formula; symmetry; method; remark; CBM effective mass [m₀]
AgCuBi2S2Te2; C2; r²SCAN+D4; -; 0.48
ordered Sr0.75Ca0.25S; P4/mmm; MVS; doubtful; 0.42
LaBiO2S; I4mm; DFT (LDA); -; 0.33
LiCaBi; P63mc; DFT (PBEsol); -; 0.13
Rb2Mg2AsBi; P4mm; DFT (r2SCAN); -; 0.13
Sr2HfS4; Pbam; DFT (LDA); -; 0.54
BeCd4SSe4; R3m; DFT (r2SCAN); -; 0.13
Al5PAsSb3; Imm2; MS0; -; 0.41
Ti2N2O; Cmc21; DFT (r2SCAN); -; 0.93
Mg2Zn2SnGeO8; C2/m; r²SCAN+D3(BJ); -; 0.28
ordered Sn0.1Ge0.1Si0.8; Cm; DFT (LDA); -; 0.25
CdSbO2F; P21/m; r²SCAN+D3(BJ); -; 1.18
Y2InAlN4; P3m1; DFT (r2SCAN); -; 0.19
TlMgScCl6; P312; hybrid DFT (HSE06); -; 2.01
SnGe2SiSe8; P-4; PBEsol+D3(BJ); -; 0.75
BaTiN2; P4/nmm; DFT (LDA); doubtful; 0.19
ordered BCl0.5Br2.5; Pm; vdW-DF; -; 3.44
BeZnS2; P3m1; TASK; -; 0.46
Rb2ThSnS4; P2/m; r²SCAN+SOC; -; 0.85
Ca2AsH; P-3m1; SCAN+rVV10; -; 0.69
Zn2SnGeN4; I-4; DFT (PBEsol); -; 0.09
GaAl3P3Sb; Amm2; DFT (r2SCAN); -; 0.31
Na4BaAs2; R-3m; WC; -; 0.08
BeZn3S4; I-42m; hybrid DFT (HSE06); -; 0.24